At the r2SCAN level, Ca1 O3 Ru1 (space group #182) shows a d$_{NN}$(Ru–O) of 2.00 Å and a d$_{NN}$(Ca–O) of 2.37 Å.
At the r2SCAN+rVV10 and HSE06 level, C$_5$H$_4$MnN$_2$O$_5$ (space group #4) shows a C46 of -0.1 GPa.
According to r2SCAN+U, C2 Ca1 Co1 O6 (space group #148) has a single-axis rms displacement u$_{rms}$ (Ca, 0 K) of 0.049 Å, a single-axis rms displacement u$_{rms}$ (Co, 0 K) of 0.042 Å, a single-axis rms displacement u$_{rms}$ (C, 0 K) of 0.051 Å and a single-axis rms displacement u$_{rms}$ (O, 0 K) of 0.061 Å.
According to r2SCAN+U, F6 Mg1 Sr1 V1 (space group #163) (for T = 600 K) has an ω at 50% κ$_{ph}$ accumulation of 56 cm⁻¹ and an ω at 90% κ$_{ph}$ accumulation of 146 cm⁻¹.
At the r2SCAN level, Cd1 Mg1 Te2 (space group #160) shows a CBM shift per unit temperature at 300 K excluding lattice expansion of -0.24 meV/K, a fixed-lattice zero-point renormalisation of the conduction band edge of -23 meV and a conduction band edge shift at 300 K (fixed lattice) of -84 meV.
According to r2SCAN+SOC, S2 Tl1 Y1 (space group #166) has an undoped Seebeck coefficient at 900 K of 396 μV/K.
At the HSE06+SOC level, n-type conduction in Ba3 O9 W2 (space group #166) shows a Seebeck coefficient at 900 K and a carrier concentration of 1e+18 cm⁻³ of -684 μV/K, a Seebeck coefficient at 900 K and a carrier concentration of 1e+19 cm⁻³ of -487 μV/K, a Seebeck coefficient at 900 K and a carrier concentration of 1e+20 cm⁻³ of -294 μV/K and a Seebeck coefficient at 900 K and a carrier concentration of 1e+21 cm⁻³ of -138 μV/K.
At the r2SCAN+SOC level, electrons in ilmenite NaBiO3 (space group R-3) shows a Seebeck coefficient at 600 K and a carrier concentration of 1e+18 cm⁻³ of -468 μV/K, a Seebeck coefficient at 600 K and a carrier concentration of 1e+19 cm⁻³ of -274 μV/K and a Seebeck coefficient at 600 K and a carrier concentration of 1e+20 cm⁻³ of -109 μV/K.